W₅Si₃ on a Ge (111) substrate by r²SCAN with HSE06 band edges → Schottky barrier height for electrons 0.59 eV, Schottky barrier height for holes 0.07 eV
HfSi on a Si (100) substrate, with S segregation by r²SCAN with HSE06 band edges (remark: this method failed its lab check) → Schottky barrier height for electrons 0.47 eV, Schottky barrier height for holes 0.64 eV